First-principles data

formula	space group	method	result	expt.
zinc zirconate	R3c	r2SCAN	electronic part of the relative permittivity (εel) 4.58; frequency of the lowest Γ-point optical mode 90 1/cm; highest zone-centre vibrational frequency including the LO shift 737 1/cm	-
PbCl2	Fm-3m	r2SCAN	electronic part of the relative permittivity (εel) 4.25; wavenumber of the softest optical phonon 68 1/cm; highest zone-centre vibrational frequency including the LO shift 192 1/cm	PbCl2 (Pnma): electronic permittivity = 4.5 (square of refractive index)
SnLaTlTe3	Imm2	r2SCAN	electronic part of the relative permittivity (εel) 13.69	-
La2SrO4	Pnma	r2SCAN	electronic part of the relative permittivity (εel) 4.18; frequency of the lowest Γ-point optical mode 51 1/cm; highest zone-centre vibrational frequency including the LO shift 568 1/cm; average polar-mode frequency ⟨ω⟩ 121 1/cm	-